Simulation summary

harmonic transition-state theory on RPBE//rev-vdW-DF2 gives the reaction Ru(CH2CHCHCH2)(PhEt)* → Ru(CH2CHCHCH2)* + PhEt* on Ru(10-11) (PhEt: ethylbenzene) (remark: the barrier may be too low, as DFT didn't follow the whole path; the barrier may be far too high, as the path may not begin at the reactant's lowest pose) a log10(k_1/s⁻¹), forward step, T = 200 °C of 7.8, a log10(k_1/s⁻¹), forward step, T = 300 °C of 8.6, a log10(k_1/s⁻¹), forward step, T = 400 °C of 9.2, a log10 of the reverse rate coefficient in s⁻¹ per surface site at 300 °C, for unit coverages of the reacting species of 5.5 and a log10 of the reactive uptake coefficient per gas-surface collision at T = 300 °C of 0.0. harmonic transition-state theory on r2SCAN+rVV10//rev-vdW-DF2 gives *CH3CHCHC(CH3)O → *CH3CCHC(CH3)O + *H over Mo(110) (remark: the same calculation in rev-vdW-DF2 missed its lab check on barriers) a log10(k_1/s⁻¹), forward step, T = 200 °C of 10.5, a log10(k_1/s⁻¹), forward step, T = 300 °C of 11.0, a log10(k_1/s⁻¹), forward step, T = 400 °C of 11.4, a log10 of the reverse rate coefficient in s⁻¹ per surface site at 300 °C, for unit coverages of the reacting species of 2.9 and a log10 of the reactive uptake coefficient per gas-surface collision at T = 300 °C of 0.0. harmonic transition-state theory on RPBE//rev-vdW-DF2 gives the reaction Rh(CH2CHCH2)(CO)2* + O* → Rh(CH2CHCH)(CO)2* + OH* on the Rh(211) surface a base-10 logarithm of the per-site forward rate constant in s⁻¹ at 200 °C and unit coverages of -2.2, a base-10 logarithm of the per-site forward rate constant in s⁻¹ at 300 °C and unit coverages of 0.5, a base-10 logarithm of the per-site forward rate constant in s⁻¹ at 400 °C and unit coverages of 2.4 and a log10 of the reverse rate coefficient in s⁻¹ per surface site at 300 °C, for unit coverages of the reacting species of -0.9. harmonic transition-state theory on RPBE//rev-vdW-DF2 predicts that the reaction IrCp(CO)2* → Ir(cyclo[CCHCHCHCH])(CO)2* + H* on Ir(211) (remark: a pose with a barely broken bond is lower; it probably has a faster way to split) has a log10(k_1/s⁻¹), forward step, T = 200 °C of 8.4, a log10(k_1/s⁻¹), forward step, T = 300 °C of 9.4 and a log10(k_1/s⁻¹), forward step, T = 400 °C of 10.2.